Within r2SCAN meta-GGA, CsNaS (P4/nmm) is found to have a crystallographic density D_x of 3.44 g/cc, an energy above the lowest-energy combination of other phases of -41 meV atom⁻¹ and a cohesive energy E_c of 2.86 eV atom⁻¹.